DFT results

| compound | system | functional | remark | activation barrier for capture of a hole at charge -1, Marcus model [eV] |
|---|---|---|---|---|
| 4H-carborundum | complex of Mg on the Si site and a Si-site vacancy, both defects at cubic (k) sites of the Si sublattice, net magnetic moment 0 μB at q = 0 and 1 μB at q = -1, not the lowest-energy form but a metastable one at q = -1 | HISS | the same atoms are lower as another defect; the spin is unsure; may be a broken-symmetry spin state; such barriers missed their lab check, and real ones can be far lower | 1.33 |